We ran r2SCAN-L on a neutral Ag vacancy (next to 2 Ag and 10 Au) in Au7Ag5 (C2/m) (36-atom cell, Au-rich) (remark: doubtful: it includes the strain energy of another functional's geometry) and found that its formation enthalpy is 0.38 eV.